Crystal, Symmetry, Case, Method, Remark, Average electron effective mass [mₑ]
C10H4N2S2, "P-1, No. 2", -, rVV10, doubtful, 2.07
SnCl3F3Si, "C2/m, No. 12", -, LDA, -, 0.85
mercury fluoride HgF2, "Pnma, No. 62", -, r²SCAN, -, 0.25
K2HgSiTe4, "I-42m, No. 121", +0.75% uniaxial strain along [001], HSE06, -, 0.35
XeC2O4F2, "C2/m, No. 12", at 0.5 GPa, v2-sregTM, -, 2.25
strontium calcium iron nitride SrCaFeN2, "C2/m, No. 12", "-2.25% uniaxial strain along [100], other dimensions held", r²SCAN, -, 1.11
NO2, "P-1, No. 2", at 1.5 GPa, LDA, -, 2.06
HfZrPtS6, Cm, -, r²SCAN, -, 1.31
barium copper titanium sulfide BaCu2TiS4, "I222, No. 23", -, AM05, -, 0.90
C6H3F3, "C2/c, No. 15", at 3 GPa, r2SCAN+D4, -, 2.65
lanthanum chromium oxide LaCrO3, "R-3c, No. 167", +3% biaxial strain in the (10-10) plane, PBEsol, doubtful, 0.87
SrSbS4, "P-1, No. 2", +1.5% biaxial strain in the (001) plane, PBEsol, -, 0.44
β-Al2TiO5, Cmcm, "+2% uniaxial strain along [001], other dimensions held", vdW-DF2, -, 2.38
C10H24Cu2N4O8, "P-1, No. 2", at 2 GPa, LDA+U, not the ground state; doubtful, 4.25
BeZnGe2N4, Ama2, -, MGGAC, -, 0.25
C2H6Br5SeTa, "Cmc21, No. 36", +0.8% biaxial strain in the (100) plane, HSE06+D3(BJ), doubtful, 3.37
WMoSSe3, "P21/m, No. 11", at 1.5 GPa, rev-vdW-DF2, doubtful, 0.76
calcium indium iodide CaIn2I4, "C2/m, No. 12", -, HSE06, -, 0.61
SiSe2, "P21/c, No. 14", on the lattice of SiS2, r²SCAN, -, 0.65
hexagonal ZnTiO3, -, -0.5% uniaxial strain along [0001], r²SCAN, -, 3.22
cesium sodium chloride CsNa2Cl3, "P-3m1, No. 164", -, PBEsol, -, 0.41
lanthanum silver antimonide La3Ag3Sb4, "I-43d, No. 220", -, PBEsol, -, 0.28
Rb4Te3Se, "Pm, No. 6", "+3% biaxial strain in the (001) plane, other dimensions held", r²SCAN, doubtful, 0.94
Cd3Ga3Si2SbO14, P321, -, PBEsol, -, 0.27